DFT results

polar orthorhombic (Pca21) HfO2 with Be on 6.25% of the cation sites and compensating vacancies on 3.12% of the O sites, stress-free, one quasi-random Hf30Be2O62 cell
functional: HSE06 hybrid DFT
remark: not checked against measurements
mean optical permittivity: 4.27